Simulation summary

We ran RPBE//rev-vdW-DF2 on SiH3CH3* → SiH2CH3* + H* on the Ni-terminated δ-Ni2Si(100) surface (b < a < c setting) with 13.4 Si/nm² preadsorbed (surface cell area 1.05 nm²) (remark: the surface itself rearranges) and found that its reverse activation barrier from the separately adsorbed products is 2.00 eV and its energy of the transition state relative to the gas-phase reactant is 0.87 eV.
When the reaction CuI* → Cu* + I* on Al-terminated θ-CuAl2(001) precovered with 6.2 C2H5 per nm² (surface cell area 1.46 nm²) is calculated with rev-vdW-DF2 (remark: this method missed its lab check on clean surfaces' barriers; the surface itself rearranges; the layer rearranges into a lower form than its reference; an adsorbed atom has sunk below the surface; the layer has a lower arrangement that the search missed; the barrier may be too high, as the path starts above the reactants' lowest state; the saddle has no imaginary mode on a rigid slab), the reverse activation barrier from the separately adsorbed products is 0.78 eV.